Compound, Space group, Case, Method, Remark, Result
IrH(CO)3(a) → IrH(CO)2(a) + CO(a) on the iridium (111) surface, -, -, harmonic transition-state theory on rev-vdW-DF2, this method missed its lab check on barriers, "log10 of the forward rate constant in s⁻¹ (200 °C) 12.6; log10 of the forward rate constant in s⁻¹ (300 °C) 12.6; log10 of the forward rate constant in s⁻¹ (400 °C) 12.6; log10 of the backward rate constant in s⁻¹ (300 °C, per site at unit coverages) 8.0"
the Mo vacancy on Al/Mo-terminated A15 Mo3Al(211), -, "ideal cut, lowest-energy termination", PBEsol, the same calculation in r2SCAN missed its lab check on pure metals' adatoms; this ideal face wouldn't be stable in equilibrium, "migration barrier (across [01-1]) 1.98 eV; activation energy of diffusion, formation plus migration (across [01-1], stoichiometric crystal at 300 °C) 2.29 eV"
aqueous-phase complexation reaction TaO(OH)3(H2O)2 + C5H2F6O2 ⇌ Ta(C5HF6O2)(OH)4 + 2 H2O, -, "ligand, in any protonation state: hexafluoroacetylacetonate", ωB97M-V/C-PCM//B3LYP-D4 with no outer waters, "not checked against measurements, and ωB97M-V/SMD's mean absolute error on binding constants is 8.1 log units", log10 of the equilibrium constant at 25 °C 11.0
L12 TaIr3, -, "(111) top surface, current in that plane and perpendicular to [10-1], single crystal with fully diffuse surfaces", r²SCAN + a Boltzmann size-effect model, not checked against measurements; its bulk resistivity comes from a calculation that missed its lab check, thin-film resistivity at 295 K (5 nm thick) 20.8 μΩ cm; thin-film resistivity at 295 K (10 nm thick) 14.8 μΩ cm; thin-film resistivity at 295 K (20 nm thick) 11.4 μΩ cm
isolated neutral Fe–Pb atom pair, -, "lowest electronic state found, relative to the separate atoms", scalar-relativistic CCSD(T), "not checked against measurements; lacks spin-orbit coupling, which matters here; less sure, as one determinant describes the pair poorly", interaction energy (1 Å apart) 191.9 eV; interaction energy (1.3 Å apart) 54.11 eV; interaction energy (1.4 Å apart) 35.73 eV; interaction energy (1.5 Å apart) 22.98 eV; interaction energy (1.6 Å apart) 14.71 eV
bixbyite In2O3, -, "Bi_{In} center, on the In site with 6 O neighbours at a mean 2.19 Å, net spin 0 μB at charge +2 and 1 μB at charge +1, in a metastable form at charge +2", HSE06, -, transition level above valence band (+2/+1) 1.70 eV; transition level below conduction band (+2/+1) 0.91 eV
formation of SiF2(SiH3)2 and SiH4 from HF and SiF(SiH3)3 in aqueous solution, -, "undissociated molecules at 1 mol/L in pure water, no explicit solvent", ωB97M-V/C-PCM//B3LYP-D4, checked against only a few measurements, Gibbs energy of reaction at 25 °C -131.6 kJ/mol
an O vacancy near the interface of SiO2 on Si(001), -, "0.6 Å into the amorphous SiO2 from interface 2, at a site bonded to 2 Si", HSE06, one site in one model; one charge is only metastable; this method missed its lab check; includes rebonding, mass-weighted displacement ΔQ between the charge states (+2/0) 14.6 amu^½ Å
amorphous SiO2 surface carrying 4.1 × 10¹⁴ OH/cm², -, "band of the C-H stretch of CH3 bonded to C (one mode per cell) at the reacting site before the step O-H* + O-Hf(NEtMe)3* → (O)2Hf(NEtMe)2* + HNEtMe (earlier: Hf(NEtMe)4 binds at O-H and loses NEtMe as HNEtMe), 1.5 nm² cell", PBEsol, "not checked against measurements; one small patch, and a learned potential made the glass; rough, from few k-points", "infrared intensity (per cell, summed over both in-plane directions) 1.6 km/mol"
low-density a-InGaZnO4 (ρ = 5.53 g/cm³), -, "In atom (bonded to 6 O; 3.15 Å from the defect) at interstitial H (charge +1; as a hydroxyl; nearest metals Zn at 2.4 Å, Zn at 2.5 Å, Zn at 2.7 Å, In at 3.1 Å and Ga at 3.4 Å)", HSE06 on r²SCAN geometries, "such values missed their lab check, which had only other elements; a learned potential made the glass; includes a lasting rearrangement of the glass", quadrupole coupling C_Q of ¹¹⁵In 159 MHz
CH3CH(CH3)CH3/Ru(0001), -, -, r²SCAN+rVV10//rev-vdW-DF2, the same calculation in rev-vdW-DF2 missed its lab check, adsorption energy (negative if bound) -0.68 eV; formation energy (against CH4(g) and H2(g)) 1.47 eV
"hydroxylated monoclinic ZrO2(001), with 7.5 bridging OH per nm²", -, "reaction O-H* + SiMe3(NMe2) → O-SiMe3* + HNMe2 (first ligand exchange), 1.07 nm² cell", RPBE//r²SCAN+rVV10, r2SCAN+rVV10 missed its lab check on barriers, "activation barrier (from the adsorbed state) 1.26 eV; transition-state energy (relative to the separated reactants) 1.53 eV; reverse barrier (from the adsorbed products) 1.66 eV; overall barrier (largest rise from any state to a later one, desorption included) 1.53 eV"
bare NiAl(110), -, "C atom (bonded to O and Mo; one of 4 alike) of intact adsorbed Mo(CO)6, coverage 1.08 per nm²", PBEsol ΔSCF on r²SCAN+rVV10 geometries, "not checked against measurements; at best metastable, as a reacted form is lower", "core-level C 1s binding-energy shift (relative to C bonded to O and Mo in gaseous hexacarbonylmolybdenum, after adding the adsorbate-free surface's work function) -2.32 eV"
gaseous GaH3(NH3), -, name: amminetrihydridogallium, ωB97M-V//ωB97X-D3(BJ), the ion is at best metastable, Ga 4p share of the extra electron's orbital in the fragmented anion 80 %; Ga 4s share of the extra electron's orbital in the fragmented anion 10 %; H 1s share of the extra electron's orbital in the fragmented anion 7 %; root-mean-square radius of the extra electron's orbital in the fragmented anion 2.1 Å
non-crystalline Al2O3 carrying 7.2 OH per nm² of surface, -, "surface O atom (bonded to 3 Al; accepting an H bond from O; 2.9 Å below the adsorbate-free surface's top heavy atom) beside intact adsorbed WOCl4, coverage 0.90 per nm²", r²SCAN ΔSCF on r²SCAN+rVV10 geometries, "its lab check passed, but had no case like this; one small patch, and a learned potential made the glass; the surface is metastable, as it has a lower form; a bond of the surface opens", "core-level O 1s binding energy (from the vacuum level of the adsorbate-free surface, calibrated to one measured line) 535.85 eV; core-level O 1s binding-energy shift (relative to the substrate's own line) -0.18 eV; initial-state part of the O 1s shift (relative to the substrate's own line) -0.19 eV; final-state (screening) part of the O 1s shift (relative to the substrate's own line) 0.01 eV"
YCoGa5, P4/mmm, r2SCAN structure, r²SCAN + SOC, -, ballistic conductance per area (across the (001) plane) 0.320 ×10¹⁵ S/m²; ballistic conductance per area (across the (100) plane) 0.476 ×10¹⁵ S/m²; ballistic conductance per area (across the (110) plane) 0.512 ×10¹⁵ S/m²; ballistic conductance per area (across the (101) plane) 0.455 ×10¹⁵ S/m²; ballistic conductance per area (across the (111) plane) 0.488 ×10¹⁵ S/m²